First-principles data

dissociation of adsorbed C2H6 into 2 adsorbed CH3 on the Al/Ir-terminated IrAl(110) surface was studied in harmonic transition-state theory on RPBE//rev-vdW-DF2 (remark: the reactant is unbound in this method, so this means little), where its log10 of the forward rate coefficient in s⁻¹ at 200 °C equals -21.9, its log10 of the forward rate coefficient in s⁻¹ at 300 °C equals -16.2 and its log10 of the forward rate coefficient in s⁻¹ at 400 °C equals -12.1.
Within harmonic transition-state theory on RPBE//rev-vdW-DF2, the surface dissociation step TiI3* + * → TiI2* + I* on Si/Ti-terminated Ti5Si3(0001) (remark: its magnetic state may differ from rev-vdW-DF2's; the saddle is mainly another motion than the bond's breaking) is found to have a log10 of the forward rate coefficient in s⁻¹ at 200 °C of 11.4, a log10 of the forward rate coefficient in s⁻¹ at 300 °C of 11.6 and a log10 of the forward rate coefficient in s⁻¹ at 400 °C of 11.7.
the decomposition Al(CH3)3I* → Al(CH3)3* + I* over Al-terminated γ-TiAl(110) was studied in harmonic transition-state theory on RPBE//rev-vdW-DF2 (remark: only an estimate, as no saddle converged), where its log10 of the forward rate coefficient in s⁻¹ at 200 °C equals 11.6, its log10 of the forward rate coefficient in s⁻¹ at 300 °C equals 12.0, its log10 of the forward rate coefficient in s⁻¹ at 400 °C equals 12.3 and its base-10 logarithm of the per-site reverse rate constant in s⁻¹ at 300 °C and unit coverages equals 11.8.
CH2CC* → CH2* + C2* on the Si-terminated (10-11) surface of hexagonal MoSi2 was studied in harmonic transition-state theory on optB88-vdW//rev-vdW-DF2 (remark: the same calculation in rev-vdW-DF2 missed its lab check on barriers; the surface itself rearranges; the barrier may be too low, as DFT didn't follow the whole path), where its log10 of the forward rate coefficient in s⁻¹ at 200 °C equals 3.1, its log10 of the forward rate coefficient in s⁻¹ at 300 °C equals 4.8, its log10 of the forward rate coefficient in s⁻¹ at 400 °C equals 6.0 and its base-10 logarithm of the per-site reverse rate constant in s⁻¹ at 300 °C and unit coverages equals 6.2.
the reaction Ni(EtCp)* + H* → Ni* + EtCpH* on Ni(111) (EtCpH: 1-ethylcyclopentadiene) was studied in harmonic transition-state theory on RPBE//rev-vdW-DF2 (remark: only an estimate, as no saddle converged), where its base-10 logarithm of the per-site forward rate constant in s⁻¹ at 200 °C and unit coverages equals -8.8, its base-10 logarithm of the per-site forward rate constant in s⁻¹ at 300 °C and unit coverages equals -4.9, its base-10 logarithm of the per-site forward rate constant in s⁻¹ at 400 °C and unit coverages equals -2.3 and its base-10 logarithm of the per-site reverse rate constant in s⁻¹ at 300 °C and unit coverages equals 8.8.
the reaction CH2CHCHCH* + O* → CHCHCHCH* + OH* on Ru(0001) was studied in harmonic transition-state theory on RPBE//rev-vdW-DF2, where its base-10 logarithm of the per-site forward rate constant in s⁻¹ at 200 °C and unit coverages equals -3.3, its base-10 logarithm of the per-site forward rate constant in s⁻¹ at 300 °C and unit coverages equals -0.5, its base-10 logarithm of the per-site forward rate constant in s⁻¹ at 400 °C and unit coverages equals 1.5 and its base-10 logarithm of the per-site reverse rate constant in s⁻¹ at 300 °C and unit coverages equals 2.2.
the elementary step *SiCH3 + *H → *CH4 + *Si on the Si-terminated (011) surface of IrSi (b < a < c setting) was studied in harmonic transition-state theory on rev-vdW-DF2 (remark: this method missed its lab check on barriers), where its base-10 logarithm of the per-site forward rate constant in s⁻¹ at 200 °C and unit coverages equals -6.4, its base-10 logarithm of the per-site forward rate constant in s⁻¹ at 300 °C and unit coverages equals -3.1, its base-10 logarithm of the per-site forward rate constant in s⁻¹ at 400 °C and unit coverages equals -0.7 and its base-10 logarithm of the per-site reverse rate constant in s⁻¹ at 300 °C and unit coverages equals -1.9.
the surface dissociation step CoH(PF2)(PF3)* + * → Co(PF2)(PF3)* + H* on Al/Co-terminated CoAl(110) was studied in harmonic transition-state theory on rev-vdW-DF2 (remark: this method missed its lab check on barriers), where its log10 of the forward rate coefficient in s⁻¹ at 200 °C equals 12.3, its log10 of the forward rate coefficient in s⁻¹ at 300 °C equals 12.5, its log10 of the forward rate coefficient in s⁻¹ at 400 °C equals 12.7 and its base-10 logarithm of the per-site reverse rate constant in s⁻¹ at 300 °C and unit coverages equals 12.1.
the reaction Co(acac)* → Co* + acac* on Si-terminated CoSi2(111) (acac: acetylacetonate) was studied in harmonic transition-state theory on rev-vdW-DF2 (remark: this method missed its lab check on barriers; the barrier may be too low, as DFT didn't follow the whole path), where its log10 of the forward rate coefficient in s⁻¹ at 200 °C equals 7.5, its log10 of the forward rate coefficient in s⁻¹ at 300 °C equals 8.7, its log10 of the forward rate coefficient in s⁻¹ at 400 °C equals 9.5 and its base-10 logarithm of the per-site reverse rate constant in s⁻¹ at 300 °C and unit coverages equals 7.1.
conversion of the ring species cyclo[CH(SiCl2)CHCHCHCH]* to cyclo[CH(SiCl)CHCHCHCH]* with release of Cl* onto Co/Si-terminated CoSi(100) was studied in harmonic transition-state theory on rev-vdW-DF2 (remark: this method missed its lab check on barriers), where its log10 of the forward rate coefficient in s⁻¹ at 200 °C equals 10.7, its log10 of the forward rate coefficient in s⁻¹ at 300 °C equals 11.0, its log10 of the forward rate coefficient in s⁻¹ at 400 °C equals 11.1 and its base-10 logarithm of the per-site reverse rate constant in s⁻¹ at 300 °C and unit coverages equals 10.3.
the elementary step Al(Me-amd)(CH3)2* → Al(CH3)2* + Me-amd* on the Al/Rh-terminated RhAl (110) facet (Me-amd: N,N'-dimethylacetamidinate) was studied in harmonic transition-state theory on RPBE//rev-vdW-DF2 (remark: only an estimate, as no saddle converged; the reactant is unbound in this method, so this means little), where its log10 of the forward rate coefficient in s⁻¹ at 200 °C equals 11.0, its log10 of the forward rate coefficient in s⁻¹ at 300 °C equals 11.3 and its log10 of the forward rate coefficient in s⁻¹ at 400 °C equals 11.6.
CCN(a) → CN(a) + C(a) on the rhodium (211) surface was studied in harmonic transition-state theory on rev-vdW-DF2 (remark: this method missed its lab check on barriers), where its log10 of the forward rate coefficient in s⁻¹ at 200 °C equals 4.8, its log10 of the forward rate coefficient in s⁻¹ at 300 °C equals 6.2, its log10 of the forward rate coefficient in s⁻¹ at 400 °C equals 7.2 and its base-10 logarithm of the per-site reverse rate constant in s⁻¹ at 300 °C and unit coverages equals -3.5.
Within harmonic transition-state theory on rev-vdW-DF2, the surface reaction CH3CH2CH3_ads → CH3CH2CH2_ads + H_ads on single-crystal W(110) (remark: this method missed its lab check on barriers) is found to have a log10 of the forward rate coefficient in s⁻¹ at 200 °C of 6.4, a log10 of the forward rate coefficient in s⁻¹ at 300 °C of 7.4, a log10 of the forward rate coefficient in s⁻¹ at 400 °C of 8.1, a base-10 logarithm of the per-site reverse rate constant in s⁻¹ at 300 °C and unit coverages of 0.9 and a log10 of the fraction of gas-phase collisions with the surface that lead to reaction at 300 °C of -4.7.
Within harmonic transition-state theory on optB88-vdW//rev-vdW-DF2, the reaction Ni(CH3NC(CH3)NCH2)* → Ni* + CH3NC(CH3)NCH2* on Ni-terminated δ-Ni2Si(100) (axes b < a < c) (remark: the same calculation in rev-vdW-DF2 missed its lab check on barriers) is found to have a log10 of the forward rate coefficient in s⁻¹ at 200 °C of 9.9, a log10 of the forward rate coefficient in s⁻¹ at 300 °C of 10.4, a log10 of the forward rate coefficient in s⁻¹ at 400 °C of 10.8 and a base-10 logarithm of the per-site reverse rate constant in s⁻¹ at 300 °C and unit coverages of 9.4.
the reaction RhH* → Rh* + H* on Si-terminated MnP-type RhSi(011) (axes b < a < c) was studied in harmonic transition-state theory on RPBE//rev-vdW-DF2, where its log10 of the forward rate coefficient in s⁻¹ at 200 °C equals 7.2, its log10 of the forward rate coefficient in s⁻¹ at 300 °C equals 8.3, its log10 of the forward rate coefficient in s⁻¹ at 400 °C equals 9.0 and its base-10 logarithm of the per-site reverse rate constant in s⁻¹ at 300 °C and unit coverages equals 9.2.
cyclo[C(CC)CHCH(O)CHCHCH]* → cyclo[C(CC)CCH(O)CHCHCH]* + H* on Mo(111) was studied in harmonic transition-state theory on RPBE//rev-vdW-DF2, where its log10 of the forward rate coefficient in s⁻¹ at 200 °C equals 6.7, its log10 of the forward rate coefficient in s⁻¹ at 300 °C equals 7.8, its log10 of the forward rate coefficient in s⁻¹ at 400 °C equals 8.6 and its base-10 logarithm of the per-site reverse rate constant in s⁻¹ at 300 °C and unit coverages equals 3.8.
Within harmonic transition-state theory on RPBE//rev-vdW-DF2, the bond scission of adsorbed SiBrCH3 that gives CH3* and SiBr* on the Si-terminated (10-12) surface of NbSi2 is found to have a log10 of the forward rate coefficient in s⁻¹ at 200 °C of 0.7, a log10 of the forward rate coefficient in s⁻¹ at 300 °C of 2.7, a log10 of the forward rate coefficient in s⁻¹ at 400 °C of 4.2 and a base-10 logarithm of the per-site reverse rate constant in s⁻¹ at 300 °C and unit coverages of -0.5.
SiCl2CH3* → SiClCH3* + Cl* on the Si-terminated C54-TiSi2(111) surface was studied in harmonic transition-state theory on rev-vdW-DF2 (remark: this method missed its lab check on barriers), where its log10 of the forward rate coefficient in s⁻¹ at 200 °C equals 11.2, its log10 of the forward rate coefficient in s⁻¹ at 300 °C equals 11.5, its log10 of the forward rate coefficient in s⁻¹ at 400 °C equals 11.6 and its base-10 logarithm of the per-site reverse rate constant in s⁻¹ at 300 °C and unit coverages equals 11.7.
the reaction MoNCl4* → MoNCl3* + Cl* on Mo/N-terminated β-Mo2N(001) was studied in harmonic transition-state theory on rev-vdW-DF2 (remark: this method missed its lab check on barriers), where its log10 of the forward rate coefficient in s⁻¹ at 200 °C equals 5.7, its log10 of the forward rate coefficient in s⁻¹ at 300 °C equals 6.9, its log10 of the forward rate coefficient in s⁻¹ at 400 °C equals 7.7 and its base-10 logarithm of the per-site reverse rate constant in s⁻¹ at 300 °C and unit coverages equals -2.8.
Within harmonic transition-state theory on rev-vdW-DF2, the surface reaction Ir(cyclo[CCH2CH2CHCHCH2CH2CH])_ads → Ir_ads + cyclo[CCH2CH2CHCHCH2CH2CH]_ads on Ir(211) (remark: this method missed its lab check on barriers; a much lower path may exist) is found to have a log10 of the forward rate coefficient in s⁻¹ at 200 °C of -4.9, a log10 of the forward rate coefficient in s⁻¹ at 300 °C of -1.6, a log10 of the forward rate coefficient in s⁻¹ at 400 °C of 0.8 and a base-10 logarithm of the per-site reverse rate constant in s⁻¹ at 300 °C and unit coverages of 1.1.
the reaction CH3CCHCH* → CH2CCHCH* + H* on Si-terminated PtSi(011) (axes b < a < c) was studied in harmonic transition-state theory on optB88-vdW//rev-vdW-DF2 (remark: the same calculation in rev-vdW-DF2 missed its lab check on barriers), where its log10 of the forward rate coefficient in s⁻¹ at 200 °C equals 2.2, its log10 of the forward rate coefficient in s⁻¹ at 300 °C equals 4.0, its log10 of the forward rate coefficient in s⁻¹ at 400 °C equals 5.3 and its base-10 logarithm of the per-site reverse rate constant in s⁻¹ at 300 °C and unit coverages equals 1.5.
the reaction CHOH* → HCO* + H* on Pt(111) was studied in harmonic transition-state theory on RPBE//rev-vdW-DF2, where its log10 of the forward rate coefficient in s⁻¹ at 200 °C equals 11.9, its log10 of the forward rate coefficient in s⁻¹ at 300 °C equals 12.2, its log10 of the forward rate coefficient in s⁻¹ at 400 °C equals 12.4 and its base-10 logarithm of the per-site reverse rate constant in s⁻¹ at 300 °C and unit coverages equals 8.1.
Within harmonic transition-state theory on r²SCAN+rVV10//rev-vdW-DF2, Ta(NH2)F3(a) + H(a) → Ta(NH2)F2(a) + HF(a) on an ε-TaN(10-11) slab terminated by N atoms (remark: the same calculation in rev-vdW-DF2 missed its lab check on barriers; freeing the products takes more than this barrier; a reactant or product has no intact minimum) is found to have a base-10 logarithm of the per-site forward rate constant in s⁻¹ at 200 °C and unit coverages of -19.0, a base-10 logarithm of the per-site forward rate constant in s⁻¹ at 300 °C and unit coverages of -13.3 and a base-10 logarithm of the per-site forward rate constant in s⁻¹ at 400 °C and unit coverages of -9.3.
Within harmonic transition-state theory on RPBE//rev-vdW-DF2, the Mo(CO)* → Mo* + CO* step on silicon-terminated Mo3Si(110) (remark: an earlier saddle may be higher) is found to have a log10 of the forward rate coefficient in s⁻¹ at 200 °C of 6.0, a log10 of the forward rate coefficient in s⁻¹ at 300 °C of 7.0, a log10 of the forward rate coefficient in s⁻¹ at 400 °C of 7.7 and a base-10 logarithm of the per-site reverse rate constant in s⁻¹ at 300 °C and unit coverages of 8.8.